Calculated properties

With r2SCAN+rVV10, we obtain for RbMnCrTe3 (space group P3m1, trigonal) (remark: the magnetic order is undecided) a magnetization M of 1.33 μ_B/atom.

With PBE, we obtain for MnCoNiSb (space group F-43m) a magnetization M of 1.14 μ_B/atom.